First-principles data

DD-RSH-CAM with spin-orbit coupling predicts that Al2SbAs [P-4m2] has a calculated band gap of 1.24 eV.
DFT (PBEsol) gives Ti3Ga2B4 [P-6m2] a shear modulus of 81 GPa and a Young's modulus of 209 GPa.
DFT (r2SCAN) gives Ge$_2$SeTe [P6$_3$mc] a formation energy of -0.14 eV per atom.
r2SCAN+rVV10 gives AsO$_5$V [P2$_1$/c] a formation energy of -1.87 eV per atom.